barium nickelate (P63mc, No. 186), uniaxially strained by -1.5% along [11-20]
functional: r2SCAN meta-GGA
remark: doubtful
energy difference ΔE with respect to the unstrained lattice: 1.402 meV atom⁻¹
uniaxial stress (+ tensile, − compressive): -2.300 GPa

Li2RaGeSe4 (I-42m, No. 121), +0.8% equibiaxial strain in (001)
functional: r2SCAN+D3(BJ)-ATM
energy difference ΔE with respect to the unstrained lattice: 0.719 meV atom⁻¹
avg. in-plane stress (+ = tension): 0.543 GPa

titanium orthosilicate (Cmmm, No. 65), strained +1.5% in shear between [010] and [001]
functional: rigid-ion Morse (force field)
energy difference ΔE with respect to the unstrained lattice: 0.391 meV atom⁻¹
τ: 0.910 GPa

Ag2CdSnS4 (Pm), +1.5% uniaxial strain along [100]
functional: PET-OMat-S (machine-learned potential)
energy difference ΔE with respect to the unstrained lattice: 0.941 meV atom⁻¹
uniaxial stress (+ tensile, − compressive): 0.810 GPa

Mg2In3GaO8 (R-3m, No. 166), (11-20)-plane biaxial strain: -3.6%, cell clamped out of plane
functional: MACE-MPA-0 (machine-learned potential)
energy difference ΔE with respect to the unstrained lattice: 35.08 meV atom⁻¹
avg. in-plane stress (+ = tension): -13.63 GPa

Mg2CdZnO4 (I-42m, No. 121), +1.6% equibiaxial strain in (001)
functional: rev-vdW-DF2
energy difference ΔE with respect to the unstrained lattice: 1.509 meV atom⁻¹
avg. in-plane stress (+ = tension): 1.157 GPa

Hf3Te2 (I4/mmm, No. 139), (001)-plane biaxial strain: +1.5%, cell clamped out of plane
functional: HSE06+D3(BJ)
remark: doubtful
energy difference ΔE with respect to the unstrained lattice: 9.028 meV atom⁻¹

β-yttrium disilicate (C2/m, No. 12), -2% equibiaxial strain in (001)
functional: MACE-MPA-0 (machine-learned potential)
energy difference ΔE with respect to the unstrained lattice: 6.447 meV atom⁻¹
avg. in-plane stress (+ = tension): -3.893 GPa

LaLu3N2Se2F2 (Cm, No. 8), -1% equibiaxial strain in (010)
functional: r2SCAN meta-GGA
energy difference ΔE with respect to the unstrained lattice: 1.713 meV atom⁻¹
avg. in-plane stress (+ = tension): -1.480 GPa

Sc2InAlN4 (R-3m, No. 166), +2% axial strain along [0001] at fixed cross-section
functional: PET-MAD-S 1.6 (machine-learned potential)
energy difference ΔE with respect to the unstrained lattice: 5.979 meV atom⁻¹
uniaxial stress (+ tensile, − compressive): 8.673 GPa

Cd2Zn3Te5 (I-4m2, No. 119), strained +3.6% in shear between [100] and [001]
functional: SOGGA
energy difference ΔE with respect to the unstrained lattice: 3.051 meV atom⁻¹
τ: 0.904 GPa

Ruddlesden–Popper Sr3Ti2O7, strained +2.25% in shear between [100] and [001]
functional: PET-OMat-S (machine-learned potential)
energy difference ΔE with respect to the unstrained lattice: 1.619 meV atom⁻¹
τ: 1.752 GPa

Ti4Zn (I4/mmm, No. 139), -2.4% equibiaxial strain in (100)
functional: MACE-MPA-0 (machine-learned potential)
energy difference ΔE with respect to the unstrained lattice: 12.37 meV atom⁻¹
avg. in-plane stress (+ = tension): -5.018 GPa

low cristobalite (silica), +2% equibiaxial strain in (100)
functional: r2SCAN meta-GGA
energy difference ΔE with respect to the unstrained lattice: 0.669 meV atom⁻¹
avg. in-plane stress (+ = tension): 0.784 GPa

K2TlAsCl6 (R3, No. 146), (11-20)-plane biaxial strain: +1.6%, cell clamped out of plane
functional: MACE-MPA-0 (machine-learned potential)
energy difference ΔE with respect to the unstrained lattice: 1.281 meV atom⁻¹
avg. in-plane stress (+ = tension): 0.362 GPa

AlSiCN (P3m1), +2.4% biaxial strain in the (0001) plane, other dimensions held
functional: r2SCAN meta-GGA
energy difference ΔE with respect to the unstrained lattice: 20.76 meV atom⁻¹
avg. in-plane stress (+ = tension): 12.66 GPa

Cd3Hg2Se5 (R3m, No. 160), (10-10)-plane biaxial strain: +1%, cell clamped out of plane
functional: r2SCAN meta-GGA
energy difference ΔE with respect to the unstrained lattice: 2.047 meV atom⁻¹
avg. in-plane stress (+ = tension): 1.096 GPa

A15 tungsten, +2.4% equibiaxial strain in (110)
functional: MACE-MPA-0 (machine-learned potential)
energy difference ΔE with respect to the unstrained lattice: 19.00 meV atom⁻¹
avg. in-plane stress (+ = tension): 7.809 GPa

Ba4Hf3O10 (I4/mmm), +1.5% shear strain between [100] and [001]
functional: r2SCAN meta-GGA
energy difference ΔE with respect to the unstrained lattice: 0.696 meV atom⁻¹
τ: 0.960 GPa

silver indium selenide (R-3m, No. 166), uniaxially strained by +0.75% along [1-100]
functional: HSE06 hybrid DFT
energy difference ΔE with respect to the unstrained lattice: -2.921 meV atom⁻¹
uniaxial stress (+ tensile, − compressive): -0.461 GPa

cubic Cs2NaAlF6 (Fm-3m, No. 225), (001)-plane biaxial strain: +2%, cell clamped out of plane
functional: DFT (PBEsol)
energy difference ΔE with respect to the unstrained lattice: 3.244 meV atom⁻¹
avg. in-plane stress (+ = tension): 1.551 GPa

Pb3SnS4 (C2/m, No. 12), +0.75% equibiaxial strain in (001)
functional: r2SCAN+SOC
energy difference ΔE with respect to the unstrained lattice: 0.755 meV atom⁻¹
avg. in-plane stress (+ = tension): 0.650 GPa

In2Ga3NAs4 (R3m, No. 160), +3% equibiaxial strain in (0001)
functional: DFT (PBEsol)
energy difference ΔE with respect to the unstrained lattice: 16.91 meV atom⁻¹
avg. in-plane stress (+ = tension): 3.901 GPa

MgV2O6 (C2/m), -1.2% uniaxial strain along [100]
functional: r2SCAN meta-GGA
remark: doubtful: a label or description may not fit the structure that was computed
energy difference ΔE with respect to the unstrained lattice: 0.096 meV atom⁻¹
uniaxial stress (+ tensile, − compressive): -0.264 GPa